DFT results

PbYBi3Si3O13 (space group P63), temperature: 300 by Boltzmann equation in the hybrid HSE06 => orientationally averaged κph at room temperature from the BTE with HSE06 force constants 1.02 W/mK, lattice thermal conductivity along the least conductive direction at room temperature (BTE, HSE06) 1.00 W/mK, HSE06 Boltzmann-transport lattice thermal conductivity anisotropy (highest/lowest direction) at room temperature 1.03, avg. phonon linewidth/frequency (300 K, BTE, HSE06) 5.62 %, wave-like tunneling fraction of κL at room temperature from the Boltzmann transport equation with HSE06 57.70 %
titanium dioxide (TiO2) (space group No. 12) by DFT-HSE06 => theoretical bandgap energy 4.46 eV [observed: TiO2 (anatase, I41/amd): band gap 3.2 eV (bulk)]
dolomite-type B2MgO6Sn(11-26) surface by DFT-r2SCAN => surface energy per unit area 1.27 J/m^2
Al3Li (space group No. 166) by DFT-r2SCAN => bulk elastic modulus 61 GPa
Co4LaSb9Sn3 (space group No. 146), temperature: 300, bands: hse06, carriers: electrons, doping: 19 by AMSET without the carriers' screening of phonons (r2SCAN's bands fitted to HSE06's, with spin-orbit coupling) => S (AMSET, ne = 10¹⁹ cm⁻³, T = 300 K) -349 μV K⁻¹, AMSET power factor at room temperature and optimal electron doping 72.3 μW/(cm K²), peak n-type thermoelectric power factor S²σ at room temperature along the most favorable axis, from AMSET 73.3 μW/(cm K²), ratio of the maximum n-type power factor along the best axis to the worst-axis power factor at the same carrier concentration (AMSET, 300 K) 1.0, peak n-type ZT at room temperature with an assumed lattice thermal conductivity 0.97
In3LiRbScTe6 (space group No. 160) by DFT-r2SCAN => shear modulus of elasticity 20 GPa, elastic modulus (E) 51 GPa
LiN (space group No. 62), temperature: 800 by PET-MAD => thermal expansion anisotropy (α_max − α_min along the cell axes) from 300 K to 800 K in MD with a universal potential 13.7 ×10⁻⁶ K⁻¹
CuNb2Ti (space group No. 166) by DFT-r2SCAN => ρ 7.68 g/cm3, decomposition energy ΔEd (compound minus competing phases) 112 meV/atom, cohesion energy 5.32 eV per atom, DOS at the Fermi level 0.77 per eV per atom
GaAlSb2 (space group R3m) by strained cells' stresses (r2SCAN+rVV10) => AMSET input longitudinal modulus 101 GPa
FeZn3(0001) surface (space group No. 194) by DFT-r2SCAN => surface energy per unit area 1.13 J/m^2
As4CdGe2Mg (space group No. 82), wavelength: 670, thickness: 2500, diameter: 30, bias: 5, gap: HSE06, bands: semilocal by AMSET (on r2SCAN's bands) => electron mobility (μe) in the PD 4100.0 cm²/(V s), μh (photodiode) 362.6 cm²/(V s)
Fe23Hf6 (space group No. 225) by DFT-r2SCAN => largest atomic magnetic moment 2.76 μ_B, net magnetization 1.49 T, absolute spin polarisation at the Fermi level 28 %, E(lowest non-FM order) − E(FM) 62 meV per magnetic atom